Within PET-MAD-S 1.6 (machine-learned potential), YPdGeSi (Cmcm, #63) ((010) biaxial strain, ε = +1.5%) is found to have a volume of 18.7 Å3/atom.
Within r²SCAN, CaIr$_{2}$In$_{7}$ (I4/mmm, #139) is found to have a C33 of 99.36 GPa, a C44 of 31.04 GPa, a Poisson's ratio (Voigt–Reuss–Hill average) of 0.321, a longitudinal wave velocity of the polycrystalline aggregate of 3.633 km s⁻¹, an aggregate shear-wave velocity V$_{S}$ of 1.865 km s⁻¹ and a Debye temperature from elastic wave velocities of 219.3 K.
Within EAM (force field), ZrAu$_{3}$ (Pmmn, #59) (remark: doubtful: it relaxed to a cell whose proportions differ from the given one's by over 8%) is found to have a K$_{0}$ of 139 GPa.
Within HSE, Ruddlesden–Popper Sr$_{3}$Ru$_{2}$O$_{7}$ (I4/mmm, #139) ((110) biaxial strain, ε = +1%) is found to have a calculated band-gap energy of 0.00 eV.
Hf$_{3}$Ga$_{2}$ (P4/mbm, #127) was studied in MS-B86bl, where its heat of formation equals -0.49 eV per atom.
Ba4YAsO8 (Cmmm) was studied in GGA-PBEsol, where its harmonic mean of the directional hole effective masses equals 2.429 m0, its arithmetic mean of the Voigt and Reuss shear moduli equals 51.39 GPa, its Hill-averaged Young's modulus equals 132.8 GPa, its Poisson's ratio (Voigt–Reuss–Hill average) equals 0.292, its longitudinal wave velocity of the polycrystalline aggregate equals 5.274 km s⁻¹ and its aggregate shear-wave velocity V$_{S}$ equals 2.856 km s⁻¹.
NaBaAgGeS$_{4}$ (I$\bar{4}$, #82) was studied in SCAN+rVV10, where its effective mass of electrons equals 0.60 m0.
Al$_{4}$Si$_{3}$GeO$_{14}$ (R$\bar{3}$m, #166) was studied in GW (G0W0 from PBE), where its onset of the high-absorption region (α ≥ 10/μm) equals 6.543 eV, its reflectance at 589 nm equals 7.638 %, its RI at 589 nm equals 1.764, its k at 589 nm equals 0.000, its RI at 193 nm equals 2.015 and its k at 193 nm equals 0.122.
NbAu5 (Cmmm) (+2% biaxial strain in the (001) plane) was studied in GGA-PBEsol, where its volume equals 17.3 Å3/atom.
Within G0W0+BSE, ilmenite-type LiNbO3 (R-3) (+2.25% uniaxial strain along [1-100], other dimensions held) is found to have a binding energy E$_{bind}$ of the lowest momentum-direct exciton of 0.990 eV, an E$_{X}$ (lowest bright state) of 5.344 eV and a 589 nm refractive index with excitonic contributions included of 2.102. In the lab, unstrained LiNbO3 (R3c) shows a refractive index of 2.31.
Within r2SCAN+D3(BJ), ReF$_{6}$ (R$\bar{3}$, #148) (in the MnF$_{6}$ lattice) is found to have a mean NN distance of 1.833 Å and a mean bond length between the Re site and its 6 nearest neighbours of 1.833 Å.
Within r2SCAN+D3(BJ), C$_{24}$H$_{22}$N$_{2}$O$_{4}$ (P$\bar{1}$, #2) (P = 1.5 GPa) is found to have a length of lattice vector a of 4.825 Å, a b lattice parameter of 5.878 Å, a lattice parameter c of 15.79 Å, a mass per unit volume of 1.595 g/cm3, a mean NN distance of 1.153 Å and a shortest H nearest-neighbour distance of 1.077 Å.